Na3Ag3P2 in R-3m by r²SCAN+rVV10 => electron effective mass 0.20 m_e
selenium disulfide (SeS2) in P-3m1 by r²SCAN+D4 => electron effective mass 0.17 m_e
Rb2PbSnBr6 in Fm-3m by r²SCAN+rVV10 => electron effective mass 0.25 m_e
InGa2AsP2 in Cm by r²SCAN+rVV10 => electron effective mass 0.10 m_e